At the GGA-PBEsol level, Li2O6TiW (P4/mmm, No. 123) (remark: doubtful: the gap is so narrow that the bands may be inverted) shows a CBM effective mass of 0.26 m_e.
At the GLLB-SC level, BaGaLiP2 (I-4m2, No. 119) shows a CBM effective mass of 0.37 m_e.
At the GGA-PBE level, GeSi7 (I-42m) shows a CBM effective mass of 0.33 m_e.
At the revPBE level, O6TeW (P4mm, No. 99) shows a CBM effective mass of 0.30 m_e.
According to r²SCAN, Ba3O7Pb2 (Fmmm, No. 69) (with the lattice vectors of Ba3Ti2O7) has a CBM effective mass of 0.34 m_e.
According to r2SCAN+rVV10, Sc2Ge2Te5 (P-3m1) (-3% biaxial strain in the (0001) plane) has a CBM effective mass of 0.62 m_e.
According to r2SCAN+D3(BJ), TiF2Cl2 (Cmmm) (+0.5% biaxial strain in the (010) plane) (remark: doubtful) has a CBM effective mass of 1.52 m_e.
According to GGA-PBEsol, Ga3Al5N8 (Cm) (-1.5% biaxial strain in the (001) plane, other dimensions held) has a CBM effective mass of 0.28 m_e.
At the GGA-PBE level, alpha-Si3N4 (P31c) (-2% biaxial strain in the (0001) plane) shows a CBM effective mass of 0.74 m_e. Experimentally, Si3N4 (amorphous) has an electron mass of 0.5 m_e (film, approximate value).
At the DFT-LDA level, gamma-lithium aluminium oxide shows a CBM effective mass of 0.48 m_e.
According to r²SCAN, YSc2GaN4 (I4/mmm) has a CBM effective mass of 0.34 m_e.
According to r²SCAN, cubic AlLaO3 has a CBM effective mass of 0.56 m_e.